Crystal	Symmetry	Case	Method	Bulk elastic modulus [GPa]
AgGa3As2Te2	#115	-	PET-MAD-S 1.6 (machine-learned potential)	53
Be4CdTe5	I-4m2	-	PET-OMat-S+D3(BJ) (machine-learned potential)	56
Hg4SSe3	#156	-	Stillinger-Weber (force field)	55
Ti4Ru5Al	#123	-	SevenNet-l3i5 (machine-learned potential)	252
LiLuNiGe	#216	-	GGA-PBEsol	105
Sr2Ca3Ni2	C2/m	on the lattice of Sr2Ca3Pt2	PET-OMat-S (machine-learned potential)	23
Cd3SnSe2Te2	#160	-	PET-MAD-S 1.6 (machine-learned potential)	53
AuIn3P2Te2	#115	-	r²SCAN	57